First-principles data

formula & symmetry & system & functional & remark & ΔE$_{rel}$ at q = -1, initial geometry q = -2 [eV] & Huang–Rhys factor for lattice relaxation after the charge-state change -2 → -1, evaluated in charge state -1 & effective phonon frequency ħΩ for charge state -1 in the -1/-2 configuration coordinate diagram [meV] & ΔE$_{rel}$ at q = -2, initial geometry q = -1 [eV] & Huang–Rhys factor for lattice relaxation after the charge-state change -1 → -2, evaluated in charge state -2 & effective phonon frequency ħΩ for charge state -2 in the -1/-2 configuration coordinate diagram [meV] \\
\hline
wurtzite GaN & P63mc & Be on Ga's site next to Ca on Ga's site, net spin 1 μB at charge -1 and 0 μB at charge -2 & HSE06 hybrid DFT & the pair isn't bound at some charges; such values missed their lab check & 0.63 & 14 & 38 & 0.68 & 15 & 40 \\